AgCu2PS4 [Pmn21], palladium atom occupying a copper lattice site, Pd doping level: 25% by rev-vdW-DF2 (remark: doubtful: the moment doesn't fit the electron count, so bands are partly filled on this k-mesh) => total spin moment m_s of the cell 0.760 Bohr magnetons, maximum site-projected spin moment 0.279 Bohr magnetons
monoclinic InVO4 [C2/m], Hf substituting for In (site 2 of 2), 1 in 4 by LDA => total spin moment m_s of the cell 0.999 Bohr magnetons, maximum site-projected spin moment 0.340 Bohr magnetons
SnGeSi4N8 [I-4], neutral antisite silicon on the nitrogen sublattice (next to 2 Si), periodic cell with 28 atoms by PBEsol => total spin moment m_s of the cell 0.969 Bohr magnetons, maximum site-projected spin moment 0.165 Bohr magnetons
Ba2CoGe2O7 [P-421m], neutral oxygen monovacancy (next to 1 Co and 1 Ge), periodic cell with 24 atoms by r2SCAN => total spin moment m_s of the cell 6 Bohr magnetons, maximum site-projected spin moment 2.550 Bohr magnetons